Simulation summary

At the r²SCAN level, In at a Σ = 13 (510)[001] symmetric tilt GB in face-centred cubic Cu (1 solute atom per 0.98 nm²) (remark: not checked against measurements) shows an E_seg^FS (substitutional site in bulk Cu → as-cleaved surface site, negative = bound) of -1.24 eV.
At the r²SCAN+rVV10 level, Zr at the coherent Cu(111)/bilayer h-BN interface (Γ = 1/0.66 atoms/nm², 1:1 interface supercell, twisted by 0°, BN lattice strained 0.7% and 0.7%) (remark: not checked against measurements; an idealized interface, with no sites tried inside the BN) shows a free-surface segregation energy of a solute from a substitutional site in bulk Cu to the Cu fracture surface (negative if bound) of -0.42 eV.
At the r²SCAN level, Au at the Cu(111)/TaN(0001) coincidence interface with Ta-terminated WC-type TaN (Γ = 1/0.66 atoms/nm², 4:3 interface supercell, twisted by 30°, TaN lattice strained -0.6% and -0.6%) (remark: not checked against measurements; an idealized interface, with no sites tried inside the TaN; the host has moments that may be an artifact; the conductor would break within itself first) shows a free-surface segregation energy of a solute from a substitutional site in bulk Cu to the Cu fracture surface (negative if bound) of -0.63 eV.
At the r²SCAN level, Ti at the Cu(111)/Al-terminated wurtzite AlN(0001) coincidence interface (Γ = 1/0.72 atoms/nm², 13:9 interface supercell, twisted by 13.9°, AlN lattice strained -2.2% and -2.2%) (remark: not checked against measurements; an idealized interface, with no sites tried inside the AlN; the conductor would break within itself first) shows a free-surface segregation energy of a solute from a substitutional site in bulk Cu to the Cu fracture surface (negative if bound) of -0.19 eV.